Simulation summary

MACE-MPA-0 (machine-learned potential) gives HfZr2N3 (space group No. 164) a lowest optical phonon at the zone centre (negative if imaginary) of 94.69 cm⁻¹.

rev-vdW-DF2 gives a (010)-oriented YIn2N3 surface (space group No. 71) (7.2 Å thick film) an electron affinity of 4.17 eV.